beta-Ca2SiO4 (space group P21/c), interstitial O / r²SCAN with HSE06 band edges (remark: further charges may be stable) / zero phonon line (electron capture at charge -1) 3.58 eV / relaxation energy (electron capture at charge -1) 1.77 eV / mean phonon energy (electron capture at charge -1) 75 meV / lower bound on the Huang Rhys factor (electron capture at charge -1) 23.6 / classical barrier to nonradiative capture (electron capture at charge -1) 0.46 eV / emission peak if radiative (electron capture at charge -1) 1.81 eV
monoclinic Bi2 Mn1 Ni1 O6 (space group C2/c, No. 15) / r²SCAN+U / magnetic moment 0.5 μB per atom; vs experiment: Bi2 Mn1 Ni1 O6 (monoclinic double perovskite, C2): saturation moment per atom = 0.41 μB (ceramic, 5 K, magnetic hysteresis loop)
MnP-type CoP, (101) surface plane, outermost layer P, subsurface P and 2 Co / DFT (r2SCAN) / surface energy 1.4 J/m²
cubic perovskite BaMoO3, (110) surface plane, outermost layer a half layer of O, subsurface BaMoO / DFT (r2SCAN) / tensile surface stress averaged over directions 0.6 N/m
monoclinic Cr2 Ni1 S4 (space group C2/m, No. 12), (100) surface plane, outermost layer a half layer of Ni, subsurface S, from the bulk band edges / hybrid DFT (HSE06) / ionization energy 6.3 eV
monoclinic O9 V2 Zn4 (space group P21, No. 4), Mo atom occupying a vanadium lattice site (Mo_V), Wyck. 2a, frac. coords. 0.04 0.7 0.56 / r²SCAN with HSE06 band edges (remark: further charges may be stable) / zero phonon line (hole capture at charge 0) 3.09 eV / relaxation energy (hole capture at charge 0) 0.76 eV / mean phonon energy (hole capture at charge 0) 86 meV / lower bound on the Huang Rhys factor (hole capture at charge 0) 8.9 / classical barrier to nonradiative capture (hole capture at charge 0) 1.78 eV / emission peak if radiative (hole capture at charge 0) 2.33 eV
cubic Pt1 Sb1 Se1 (space group P213, No. 198), (111) surface plane, outermost layer Sb, subsurface 4 Pt / DFT (r2SCAN) / work function 4.7 eV
alpha-FeSO4 (space group Cmcm, No. 63), (001) surface plane, outermost layer a half layer of Fe, subsurface O, from the bulk band edges / r²SCAN+U / ionization energy 5.3 eV
monoclinic Al1 Ga3 Sr3 (space group C2/m, No. 12), (20-1) surface plane, outermost layer Sr, subsurface Sr and SrGa / DFT (r2SCAN) / work function 2.5 eV
4H-SiC (space group P63mc), S on C's site next to Sc on Si's site / hybrid DFT (HSE06) / net spin moment (charge +1) 0 μB
orthorhombic Ni1 Yb1 (space group Pnma, No. 62), (001) surface plane, outermost layer Ni1 Yb1, subsurface Ni1 Yb1 / DFT (r2SCAN) / moment within spheres of topmost atoms (Yb) 0.26 μB
Ti2TaS6 (space group P-31m) / r²SCAN+rVV10 / formation energy -1.4 eV per atom
orthorhombic B2 C2 Mg1 (space group Cmce, No. 64), (001) surface plane, outermost layer a half layer of Mg, subsurface BC3, B6C2 and BC3 / DFT (r2SCAN) / calculated gap at face 0.00 eV
AgCuGa2O4 (space group P-6m2), Ga on Cu's site / DD-RSH-CAM (remark: further charges may be stable) / transition level above valence band (+2/+1) 0.56 eV / transition level below conduction band (+2/+1) 1.72 eV / transition level above valence band (+1/0) 2.05 eV / transition level below conduction band (+1/0) 0.23 eV
tetragonal Ba2 Lu1 O4 (space group I4/mmm, No. 139), (101) surface plane, outermost layer O, subsurface Ba and, on the other side, outermost layer Ba, subsurface O / DFT (r2SCAN) / mean surface energy 0.85 J/m² / mean tensile surface stress averaged over directions -0.4 N/m
monoclinic InVO4 (space group C2/m, No. 12), (110) surface plane, outermost layer O, subsurface O and In, from the bulk band edges / DFT (r2SCAN) / ionization energy 7.1 eV